| compound | case | method | remark | result |
|---|---|---|---|---|
| polar orthorhombic (Pca21) Hf0.5Zr0.5O2 with Al on 6.25% of the cation sites and compensating vacancies on 1.56% of the O sites | (001) film at 0% biaxial strain, one quasi-random Hf15Zr15Al2O63 cell, lowest unconstrained path found for polarization reversal in 32 formula units | HSE06 on r2SCAN+rVV10 geometries | not checked against measurements; the saddle is unconfirmed | energy barrier to polarisation reversal, ΔEb 19.0 meV per formula unit |
| Be-substituted wurtzite ZnO (8.33% cation-site substitution) | stress-free, one quasi-random Zn44Be4O48 cell, uniform polarization reversal through the layered hexagonal structure | DFT (LDA) | not checked against measurements | energy barrier to polarisation reversal, ΔEb 155.4 meV per formula unit; ΔE between final and initial polarization states, E_final − E_initial, with dopants kept on their original sites 0.0 meV per formula unit; switched charge density along c divided by two (Ps) 90.8 μC/cm² |